{"formula": "Si-Si bond oxidation by H2O2 in water (silicon cluster model SiH(SiH3)F-SiH3)", "case": "3 extra explicit H2O, [etchant] = 1 M, multistep oxidation pathway", "xc": "ωB97M-V/C-PCM//B3LYP-D4", "remark": "this method missed its lab check; in ωB97M-V/SMD it lies below a neighboring minimum, so is no barrier from that side", "Gibbs energy of the first transition state relative to the separated reactants (Si-O forms and H transfer, 25 °C) [kJ/mol]": 45.5}
{"formula": "otherwise clean Ge(001)-2×1 with one Sb atom at the other end of the first atom's dimer", "case": "reaction H* + H* → H2(g) (recombinative desorption) at neighbouring atoms of two dimers in one row (Ge-H and Ge-H), lateral cell area of 2.56 nm²", "xc": "r²SCAN+rVV10", "zero-point correction to the activation barrier [eV]": -0.10, "zero-point correction to the reaction energy (to the separated products) [eV]": -0.13}
{"formula": "orthorhombic TiSi (titanium monosilicide)", "sg": "Pnma, orthorhombic", "case": "Co_Si center", "xc": "PBEsol", "remark": "not checked against measurements; it's magnetic in only some functionals", "formation energy relative to that of Co's most stable site (extreme Ti-rich limit, where a native defect costs no energy) [eV]": 0.00, "formation energy relative to that of Co's most stable site (extreme Si-rich limit, where a native defect costs no energy) [eV]": 2.73, "formation energy relative to that of Co's most stable site (chemical potentials midway between their two extremes) [eV]": 0.00}
{"formula": "Al2O3 in the amorphous state", "case": "reaction Al-O + CH3OH → Al-OCH3 + H-O of one molecule with one Al-O bond, for one representative 1.77 Å Al–O bond, attacked Al coordinated by 5 O, leaving O by 3 Al, at 127° and 130° to the breaking bond", "xc": "r²SCAN+rVV10", "remark": "this method missed its lab check on reaction energies; a learned potential made the glass; other bonds change too; the search is unsure in glasses with a metal; the molecule splits at another bond first", "reaction energy (from the free gas and the empty glass, negative if favourable) [eV]": 1.99}
{"formula": "an interstitial H2 molecule in amorphous In-Ga-Zn oxide (In:Ga:Zn = 1:4:1)", "case": "Fermi level at the conduction band minimum, against H2 gas", "xc": "HSE06", "remark": "a learned potential made the glass; not checked against measurements", "standard deviation over sites beside voids of the formation energy (charge 0, where H2 stays whole) [eV]": 0.09}
{"formula": "the gas-phase dissociation ZrCl3(Me-amd) → ZrCl2(Me-amd) + Cl", "case": "Me-amd: N,N'-dimethylacetamidinato", "xc": "B2GP-PLYP-D3(BJ)//ωB97X-D3(BJ)", "remark": "not checked against measurements", "bond dissociation energy at 0 K [eV]": 4.83}
{"formula": "protonolysis reaction Al(C2H5)3(g) + HCl(g) → Al(C2H5)2Cl(g) + C2H6(g)", "xc": "ωB97M-V//ωB97X-D3(BJ)", "remark": "this method missed its lab check on activation energies", "activation enthalpy at 298 K (from separated reactants, singlet path) [kJ/mol]": -9.1}
{"formula": "gaseous ZrFCl", "case": "name: chlorofluorozirconium", "xc": "PBE0-D3(BJ)//ωB97X-D3(BJ)", "remark": "the singlet is spin-contaminated, so the true gap is probably about twice this", "electronic energy of the singlet relative to the triplet [eV]": 0.18}
{"formula": "TiN(111) + 1 ML O (next-layer N sites) + 1/3 ML H (on O)", "case": "MoCl5 adsorbed, slab cell with a surface area of 0.93 nm²", "xc": "r²SCAN+rVV10", "remark": "includes a rearrangement of the surface", "change in the cell's dipole moment on adsorption (positive if its positive end points outward) [e Å]": -1.27, "change in work function on adsorption [eV]": 2.46, "zero-point correction to the adsorption energy [eV]": -0.08, "harmonic entropy of adsorption (250 °C, 1 bar) [J/(mol K)]": -189}
{"formula": "gas-phase dissociation HfCl3(OEt)⁻ → HfCl3⁻ + OEt", "xc": "ωB97M-V//ωB97X-D3(BJ)", "remark": "not checked against measurements; a structure keeps a stray imaginary mode", "dissociation energy at 0 K [eV]": 4.62}
{"formula": "the reaction CH2C(C)CCCH* → CH2C(C)C* + CHC* on Ru(10-15)", "xc": "harmonic transition-state theory on RPBE//rev-vdW-DF2", "log10 of the forward rate constant in s⁻¹ (200 °C)": 0.6, "log10 of the forward rate constant in s⁻¹ (300 °C)": 2.8, "log10 of the forward rate constant in s⁻¹ (400 °C)": 4.3, "log10 of the backward rate constant in s⁻¹ (300 °C, per site at unit coverages)": -2.6}
{"formula": "the reaction NbF3* → NbF2* + F* on Si-terminated NbSi2(10-12)", "xc": "rev-vdW-DF2", "remark": "this method missed its lab check; the surface itself rearranges; no saddle, as the path falls straight to the products", "energy of the proposed path's top above the adsorbed reactant [eV]": 0.08}
{"formula": "polar orthorhombic (Pca21) ZrO2 with Mg on 3.12% of the cation sites and compensating vacancies on 1.56% of the O sites", "case": "(001) film at -1% biaxial strain, one quasi-random Zr31MgO63 cell, lowest unconstrained path found for polarization reversal in 32 formula units", "xc": "HSE06 on r²SCAN+rVV10 geometries", "remark": "not checked against measurements; the path passes a structure below both polar states", "switching barrier [meV per formula unit]": 33.2}
{"formula": "CH4 adsorbed on Ni-terminated δ-Ni2Si(100) (axes b < a < c)", "xc": "rev-vdW-DF2", "longest C-H bond length within the adsorbate [Å]": 1.12}
{"formula": "diamond cubic Si", "sg": "Fd-3m", "case": "C on Si's site next to S on Si's site, charge +1, spin 1/2, about C3v symmetry, nucleus: Si with 1 C at 1.91 Å and 3 Si at 2.37 to 2.41 Å, 1.91 Å from the atom with the most spin, mean of 3 alike", "xc": "PBEsol on HSE06 geometries", "remark": "sensitive to the k-mesh", "net spin on the atom (in its Voronoi cell) [electrons]": 0.011}
{"formula": "the gas-phase dissociation Si(nPr)Cl3⁻ → Si(nPr)Cl2 + Cl⁻", "xc": "ωB97M-V//ωB97X-D3(BJ)", "remark": "not checked against measurements", "dissociation energy at 0 K [eV]": 1.55}